Computed values

| Compound | Case | Theory | Remark | Result |
|---|---|---|---|---|
| a-In-Ga-O (cation ratio In:Ga = 2:1) | O atom (bonded to 2 In and 1 Ga; 2.79 Å from the defect) at an O vacancy holding one H (charge +1; as H on metal; the missing O was bonded to 2 In and 1 Ga; nearest metals In at 2.0 Å, In at 2.1 Å, Ga at 2.8 Å, In at 3.1 Å and Ga at 3.2 Å) | HSE06 on r2SCAN geometries | such values missed their lab check; a learned potential made the glass; includes a lasting rearrangement of the glass | ¹⁷O quadrupole coupling C_Q (eQV_zz/h) 6.01 MHz |
| gas-phase reaction ZnI2 → ZnI + I | - | r2SCAN-D4//PBE0-D3(BJ) | - | enthalpy of reaction at 298 K 303.1 kJ mol⁻¹ |
| cuprite Cu<sub>2</sub>O | substitutional N on the O site adjacent to substitutional N on the O site, charge -1, D2d symmetry, local vibrational mode: the 3rd highest of 3, shared by the defect's N and N, 2-fold degenerate | r²SCAN | - | kinetic energy distribution (KED) fraction for one of the two N atoms in the defect 0.39; E<sub>kin</sub>(atom)/E<sub>kin</sub>(mode) for the other of the two N atoms in the defect 0.36; kinetic energy fraction of the mode localised on the largest contributor of the 4 Cu neighbours at 1.80 Å from the defect N 0.07; fraction of the mode's kinetic energy on a Cu atom 1.80 Å from the defect's N atom (2nd largest fraction among 4 such atoms) 0.03; fraction of the mode's kinetic energy on a Cu atom 1.80 Å from the defect's N atom (3rd largest fraction among 4 such atoms) 0.03; fraction of the mode's kinetic energy on a Cu atom 1.80 Å from the defect's N atom (4th largest fraction among 4 such atoms) 0.02 |
| B-doped wurtzite AlN with B on 16.7% of cation sites | (0001) film, +3% biaxial strain, one Al<sub>40</sub>B<sub>8</sub>N<sub>48</sub> SQS | PBEsol | not checked against measurements | longitudinal acoustic velocity along c (open circuit) 10.54 km/s |